Calculated properties

[PBEsol ΔSCF on r2SCAN+rVV10 geometries] bare hexagonal La2O3(0001), surface O atom (bonded to O and 4 La; 2.2 Å below the adsorbate-free surface's top heavy atom) beside reacted ClF3 (split into ClF (on La) and 2 × F (on La)), coverage 0.83 per nm² (remark: its lab check passed, but had no case like this; other products may be lower; a little less sure, as it converged slowly): O 1s binding energy (referenced to the vacuum level of the adsorbate-free surface, calibrated to one measured line) = 536.34 eV
[r2SCAN+rVV10] alpha-cristobalite SiO₂ (101) surface carrying 4.9 × 10¹⁴ single silanols/cm², band of the O-H stretch of hydrogen-bonded OH bonded to Si (one mode per cell) at the reacting site after the step O-H* + Hf(OEt)4 → O-Hf(OEt)3* + EtOH, 1.6 nm² cell (remark: such values missed their lab check in r2SCAN+rVV10; the product may have lower forms; rough for a hydrogen-bonded group): anharmonic frequency (Morse estimate) = 2775 cm⁻¹
[HSE06 ΔSCF on r2SCAN geometries] amorphous Ga2O3, O atom (neighbours Ga at 1.84 Å (which has 4 O), Ga at 1.86 Å (4 O), Ga at 1.98 Å (3 O); 2.16 Å from the defect) at an O vacancy (charge 0; the missing O was bonded to 3 Ga; nearest metals Ga at 1.4 Å, Ga at 1.6 Å, Ga at 2.3 Å, Ga at 3.1 Å and Ga at 3.6 Å) (remark: not checked against measurements; a learned potential made the glass): O 1s core-level shift (CLS) from the mean O binding energy in the pristine film = 0.78 eV
[r2SCAN] Bi at the Mo Σ3 (111) symmetric tilt GB with [11̄0] tilt axis (bcc), one solute atom per 0.69 nm² (remark: only its sign was checked against measurements): Rice-Wang change in work of separation per solute atom, solute at its most stable site on either fracture surface (negative if embrittling) = -2.80 eV, solute-induced change in work of separation, with the solute at its most stable site on either fracture surface = -0.65 J m⁻²
[HSE06] α-Al2O3 [R-3c], Rh on Al's site, charge +1, spin 1/2, about C1 symmetry, nucleus: O with 3 Al at 1.86 to 2.01 Å and 1 Rh at 1.95 Å, 1.95 Å from the atom with the most spin: integrated p spin density inside the atomic PAW sphere = 0.043 electrons
[r2SCAN ΔSCF on r2SCAN+rVV10 geometries] clean m-ZrO₂(1̄11), O atom (in C12H10Co2O6; bonded to C, and to Zr of the surface; O-C 1.15 Å, O-surface Zr 2.55 Å) of reacted dicobalt hexacarbonyl tert-butylacetylene (rearranged), coverage 0.75 per nm² (remark: its lab check passed, but had no case like this; other products may be lower): initial-state contribution to the substrate-referenced oxygen 1s binding-energy shift = 3.45 eV
[r2SCAN+rVV10//rev-vdW-DF2] reaction AlH(EtCp)* → AlH* + (EtCp)* on Al/Ru-terminated RuAl(110) (remark: the same calculation in rev-vdW-DF2 missed its lab check; an adsorbate's ring lies on the surface, and has nearly left its metal; the slab's lower magnetic state isn't used): transition-state energy relative to the adsorbed reactant = 0.62 eV
[G0W0@ωB97X-D3(BJ)//ωB97X-D3(BJ)] gaseous GeMe2(tBu), name: (tert-butyl)dimethylgermanium (remark: not checked against measurements): binding energy of occupied level 7 counted down from the HOMO, degenerate levels counted once = 13.1 eV, binding energy of occupied level 8 counted down from the HOMO, degenerate levels counted once = 13.6 eV, binding energy of occupied level 9 counted down from the HOMO, degenerate levels counted once = 13.9 eV, binding energy of occupied level 10 counted down from the HOMO, degenerate levels counted once = 14.4 eV, binding energy of occupied level 11 counted down from the HOMO, degenerate levels counted once = 14.9 eV, binding energy of occupied level 12 counted down from the HOMO, degenerate levels counted once = 15.0 eV
[HSE06 on r2SCAN geometries] a-InZnO (In:Zn = 1:5), In atom (bonded to 5 O; to 6 O without the defect; 2.64 Å from the defect) at an O vacancy holding one H (charge +1; as H on metal; the missing O was bonded to 1 In and 3 Zn; nearest metals Zn at 2.0 Å, Zn at 2.2 Å, In at 2.6 Å, Zn at 2.7 Å and Zn at 3.2 Å) (remark: such values missed their lab check, which had only other elements; a learned potential made the glass): nuclear quadrupole interaction constant C_Q(¹¹⁵In) = 304 MHz
[r2SCAN+rVV10] H/Si(001)-(2×1) (fully covered apart from the reacting sites), gain peak (mostly the umbrella of CH3 bonded to Ge) in the infrared difference spectrum (after less before, reacting groups only, field normal to the surface, 20 cm-1 line width) of the step SiH3CH3(g) → SiH3* + CH3* (at neighbouring atoms of two dimers in one row (bare Ge and bare Ge)), 2.4 nm² cell (remark: not checked against measurements; the product may have lower forms): IR intensity gain per cell, expressed as a single line of equal peak height = 1.4 km/mol
[r2SCAN+rVV10] a shorted capacitor of polar (Pca21) ZrO2 (001) between W(110) electrodes, 8 cation planes thick, bcc W strained to fit the film, abrupt single-domain model, polarization counted from cubic fluorite, with 1/2 O added for each outermost cation at its top interface (remark: not checked against measurements): change in mean electron barrier of both interfaces on polarization reversal (P_up − P_down) = -0.32 eV, energy difference between polarization states (up minus down) = -0.08 J m⁻², top-electrode voltage that equalises the energies of the two polarisation states (to first order) = 0.07 V
[HSE06] zircon-type HfSiO₄, complex of a N substitutional on O and a N substitutional on O, charge +1, spin 1/2, about C1 symmetry, nucleus: O with 1 Si at 1.62 Å and 2 Hf at 2.07 to 2.40 Å, 2.62 Å from the atom with the most spin (remark: a lower, rearranged state exists): oxygen-17 hyperfine interaction tensor eigenvalue closest to zero = 6.16 MHz, ¹⁷O A-tensor eigenvalue of intermediate magnitude = 6.28 MHz, principal component of A(¹⁷O) with the largest absolute value = -8.96 MHz, core-polarisation term of the isotropic ¹⁷O HFCC = 3.83 MHz
[HSE06 on r2SCAN geometries] a-GaZnO (Ga:Zn = 1:1), O atom (bonded to 1 Ga and 2 Zn; 3.05 Å from the defect) at an O vacancy with one H 4.0 Å away (charge -1; as H on metal; the missing O was bonded to 2 Ga and 2 Zn; the metals nearest to the vacant site are Ga at 1.3 Å, Zn at 1.8 Å, Zn at 2.1 Å, Zn at 3.2 Å and Zn at 3.4 Å) (remark: such values missed their lab check; a learned potential made the glass; metals trap two of the electrons): ¹⁷O QCC (C_Q) = 4.88 MHz
[r2SCAN with a full core hole] amorphous In-Ga-Zn-O (In:Ga:Zn = 3:2:1), O atom (neighbours In at 2.03 Å (which has 5 O), In at 2.07 Å (6 O), In at 2.09 Å (5 O)), defect-free, quenched sample 1, 1 eV broadening, energy scale calibrated to ZnO's measured peak (remark: not checked against measurements; a learned potential made the glass): O K-edge σ_abs at peak 1 of 3 = 0.81 Mb, O K-edge XAS intensity at the top of peak 2 of 3 (as a cross section) = 0.69 Mb, O K-edge XAS peak height (absolute cross section, 3rd of 3 peaks) = 0.67 Mb
[rev-vdW-DF2] HBr adsorbate on a tetragonal WSi₂(112) slab with Si termination and a pre-existing Br adlayer of 6.4 atoms nm⁻², 1.24 nm² cell (remark: the surface itself rearranges; the layer has a lower arrangement that the search missed): r(Br–H) within the adsorbate = 1.45 Å
[RPBE] Cu diffusion along the Σ19 (331)[1-10] symmetric tilt grain boundary in fcc Al (remark: the same calculation in r2SCAN missed its lab check): activation energy Q for diffusion parallel to [11̄0], incl. any defect formation = 0.18 eV, activation energy Q for diffusion parallel to [116̄], incl. any defect formation = 1.05 eV, change in diffusion activation energy from bulk to boundary (direction of lowest activation energy) = -0.96 eV, lowest grain-boundary diffusion activation energy relative to bulk, including the segregation energy = -1.25 eV